First-principles data

Task: estimate the DFT (r2SCAN) result for a Ga atom (bonded to 4 O at 1.83 to 1.89 Å) in a-InGaZnO4 cooled at a rate of 3 × 10¹² K/s (defect-free, quenched sample 5) (remark: such values missed their lab check; a learned potential made the glass).
Answer: quadrupole coupling C_Q of ⁷¹Ga -15.8 MHz and field-gradient asymmetry η 0.83

Q: What does LAK on r2SCAN geometries give for a Ga atom (with a share of the trapped electrons; neighbours O at 1.91, 1.93, 2.06 and 2.23 Å; nearest metal In at 2.68 Å; 1.56 Å from the defect) at an O vacancy (charge 0; the missing O was bonded to 1 In and 2 Ga; nearest metals Ga at 1.6 Å, In at 1.7 Å, Ga at 2.4 Å, Zn at 2.6 Å and In at 3.4 Å) in amorphous oxide with a metal composition of In:Ga:Zn = 3:1:1 (remark: such values missed their lab check; a learned potential made the glass)?
A: The quadrupole coupling C_Q of ⁷¹Ga is 19.5 MHz and the field-gradient asymmetry η is 0.24.

Q: What does DFT (r2SCAN) give for a Ga atom (bonded to 4 O; 3.27 Å from the defect) at interstitial H (charge -1; as a hydroxyl; nearest metals Ga at 2.2 Å, Ga at 2.7 Å, Ga at 3.0 Å, Ga at 3.2 Å and Ga at 3.3 Å) in amorphous Ga2O3 (remark: such values missed their lab check; a learned potential made the glass; metals trap two of the electrons, and in HSE06 such forms are almost never as stable as charge +1; includes a lasting rearrangement of the glass)?
A: The quadrupole coupling C_Q of ⁷¹Ga is -16.6 MHz and the field-gradient asymmetry η is 0.46.

Task: estimate the LAK on r2SCAN geometries result for a Ga atom (bonded to 6 O at 1.91 to 2.24 Å) in amorphous In-Ga oxide (In:Ga = 1:5) (defect-free, quenched sample 2) (remark: such values missed their lab check; a learned potential made the glass).
Answer: quadrupole coupling C_Q of ⁷¹Ga -11.7 MHz

Q: What does DFT (r2SCAN) give for a Ga atom (neighbours O at 1.83, 1.89 and 1.93 Å; H at 1.55 Å; nearest metal Ga at 3.11 Å; 1.55 Å from the defect) at an O vacancy holding one H (charge -1; as H on metal; the missing O was bonded to 3 Ga; nearest metals Ga at 1.4 Å, In at 2.1 Å, Zn at 2.4 Å, Ga at 3.3 Å and Ga at 3.4 Å) in amorphous oxide with a metal composition of In:Ga:Zn = 1:3:2 (remark: such values missed their lab check; a learned potential made the glass; metals trap two of the electrons, and in HSE06 such forms are almost never as stable as charge +1)?
A: The quadrupole coupling C_Q of ⁷¹Ga is -27.5 MHz and the field-gradient asymmetry η is 0.38.

Q: What does LAK on r2SCAN geometries give for a Ga atom (neighbours O at 1.82, 1.90 and 1.91 Å; H at 1.58 Å; nearest metal Ga at 3.23 Å; 1.58 Å from the defect) at an O vacancy holding two H (charge 0; as two H on metals; the missing O was bonded to 3 Ga; nearest metals Ga at 1.9 Å, Ga at 2.0 Å, Ga at 2.4 Å, Ga at 3.3 Å and Ga at 3.4 Å) in amorphous Ga-Zn oxide (Ga:Zn = 2:1) (remark: such values missed their lab check; a learned potential made the glass)?
A: The quadrupole coupling C_Q of ⁷¹Ga is -14.6 MHz and the field-gradient asymmetry η is 0.33.

Q: What does LAK on r2SCAN geometries give for a Ga atom (bonded to 4 O; 3.28 Å from the defect) at an O vacancy holding two H (charge +2; as one H on metal and a hydroxyl; the missing O was bonded to 1 In, 2 Ga and 1 Zn; nearest metals Zn at 1.8 Å, In at 2.0 Å, Ga at 2.4 Å, Ga at 2.8 Å and Ga at 3.2 Å) in amorphous oxide with a metal composition of In:Ga:Zn = 1:2:1 (remark: such values missed their lab check; a learned potential made the glass; includes a lasting rearrangement of the glass)?
A: The quadrupole coupling C_Q of ⁷¹Ga is 38.6 MHz.

Q: What does HSE06 on r2SCAN geometries give for a Ga atom (bonded to 4 O at 1.82 to 1.91 Å) in amorphous oxide with a metal composition of In:Ga:Zn = 1:1:2 (defect-free, quenched sample 4) (remark: such values missed their lab check; a learned potential made the glass)?
A: The quadrupole coupling C_Q of ⁷¹Ga is 19.9 MHz.

Task: estimate the r2SCAN with semicore states result for a Ga atom (bonded to 5 O at 1.88 to 2.01 Å) in amorphous In-Ga-Zn oxide (In:Ga:Zn = 2:1:1) (defect-free, quenched sample 7) (remark: such values missed their lab check; a learned potential made the glass; the sign means little, as η is near 1).
Answer: quadrupole coupling C_Q of ⁷¹Ga -9.7 MHz

Q: What does DFT (r2SCAN) give for a Ga atom (neighbours O at 1.80, 1.84 and 1.85 Å; H at 1.62 Å; nearest metal Ga at 3.15 Å; 1.62 Å from the defect) at an O vacancy holding two H (charge 0; as two H on metals; the missing O was bonded to 2 In and 2 Ga; nearest metals Ga at 2.1 Å, In at 2.1 Å, Ga at 2.2 Å, In at 2.5 Å and Ga at 3.3 Å) in indium gallium oxide (amorphous, 3 In per 1 Ga) (remark: such values missed their lab check; a learned potential made the glass)?
A: The quadrupole coupling C_Q of ⁷¹Ga is -13.8 MHz and the field-gradient asymmetry η is 0.30.

Task: estimate the HSE06 on r2SCAN geometries result for a Ga atom (bonded to 4 O; 3.47 Å from the defect) at an O vacancy (charge +2; the missing O was bonded to 2 In and 1 Ga; nearest metals In at 2.2 Å, In at 2.2 Å, Ga at 2.3 Å, Ga at 3.5 Å and Ga at 3.5 Å) in indium gallium oxide (amorphous, 1 In per 1 Ga) (remark: such values missed their lab check; a learned potential made the glass).
Answer: quadrupole coupling C_Q of ⁷¹Ga 10.3 MHz

Task: estimate the HSE06 on r2SCAN geometries result for a Ga atom (bonded to 4 O; 2.76 Å from the defect) at interstitial H (charge +1; as a hydroxyl; nearest metals Zn at 2.4 Å, In at 2.7 Å, Ga at 2.8 Å, In at 2.8 Å and Zn at 3.0 Å) in amorphous oxide with a metal composition of In:Ga:Zn = 5:1:3 (remark: such values missed their lab check; a learned potential made the glass).
Answer: quadrupole coupling C_Q of ⁷¹Ga 12.7 MHz

Q: What does r2SCAN with semicore states give for a Ga atom (bonded to 4 O at 1.81 to 1.92 Å) in amorphous oxide with a metal composition of In:Ga:Zn = 4:2:3 (defect-free, quenched sample 5) (remark: such values missed their lab check; a learned potential made the glass)?
A: The quadrupole coupling C_Q of ⁷¹Ga is -21.8 MHz.

Q: What does r2SCAN with semicore states give for a Ga atom (bonded to 4 O at 1.83 to 1.89 Å) in amorphous oxide with a metal composition of In:Ga:Zn = 10:1:1 (defect-free, quenched sample 3) (remark: such values missed their lab check; a learned potential made the glass; the sign means little, as η is near 1)?
A: The quadrupole coupling C_Q of ⁷¹Ga is -9.2 MHz.

Q: What does LAK on r2SCAN geometries give for a Ga atom (with a share of the trapped electrons; neighbours O at 1.91, 1.94, 2.10 and 2.25 Å; nearest metal Ga at 2.96 Å; 1.5 Å from the defect) at an O vacancy (charge 0; the missing O was bonded to 3 Ga; nearest metals Ga at 1.5 Å, Ga at 1.7 Å, Ga at 2.3 Å, Ga at 3.1 Å and Zn at 3.1 Å) in amorphous In-Ga-Zn oxide (In:Ga:Zn = 1:4:1) (remark: such values missed their lab check; a learned potential made the glass)?
A: The quadrupole coupling C_Q of ⁷¹Ga is -23.8 MHz and the field-gradient asymmetry η is 0.37.

Q: What does DFT (r2SCAN) give for a Ga atom (neighbours O at 1.75, 1.76 and 1.77 Å; nearest metal Zn at 3.01 Å; 2.41 Å from the defect) at an O vacancy (charge +2; the missing O was bonded to 2 Ga and 2 Zn; nearest metals Zn at 2.4 Å, Ga at 2.4 Å, Zn at 2.5 Å, Ga at 3.0 Å and Zn at 3.1 Å) in amorphous oxide with a metal composition of In:Ga:Zn = 1:3:6 (remark: such values missed their lab check; a learned potential made the glass)?
A: The quadrupole coupling C_Q of ⁷¹Ga is 66.4 MHz and the field-gradient asymmetry η is 0.08.